Simulation summary

Formula  Case  Functional  Remark  Result
the reaction Ru(C6H6)(chd)* → Ru(cyclo[CCHCHCHCHCH])(chd)* + H* on Ru(0001)  chd: 1,3-cyclohexadiene  harmonic transition-state theory on r2SCAN+rVV10//rev-vdW-DF2  the same calculation in rev-vdW-DF2 missed its lab check on barriers  log10 of the forward rate constant in s⁻¹ (200 °C) 6.2; log10 of the forward rate constant in s⁻¹ (300 °C) 7.4; log10 of the forward rate constant in s⁻¹ (400 °C) 8.2; log10 of the backward rate constant in s⁻¹ (300 °C, per site at unit coverages) -15.8; log10 of the reaction probability per collision from the gas (300 °C) 0.0
elementary step Mo(C6H6)(CO)* + * → Mo(C6H6)* + CO* on Mo(110)  -  harmonic transition-state theory on optB88-vdW//rev-vdW-DF2  the same calculation in rev-vdW-DF2 missed its lab check on barriers; close to its periodic image, so may depend on the cell's size; an earlier saddle may be higher  log10 of the forward rate constant in s⁻¹ (200 °C) 6.9; log10 of the forward rate constant in s⁻¹ (300 °C) 8.1; log10 of the forward rate constant in s⁻¹ (400 °C) 8.9